DFT results

DD-PBE0 on HSE06 geometries predicts that a lanthanum–nitrogen defect pair (La_Zr–N_O) in monoclinic ZrO2 (space group P21/c, #14) (charge -1, spin 1/2, on the O site with 4 Zr at a mean 2.21 Å, about C1 symmetry, nucleus: Zr with 6 O at 2.05 to 2.36 Å and 1 N at 2.19 Å, 2.19 Å from the atom with the most spin) (remark: this charge is never the stable one; the isotropic part is numerically unsure by about 3 MHz; the isotropic part lacks core polarization) has a ⁹¹Zr Fermi contact term A_iso of 10.9 MHz.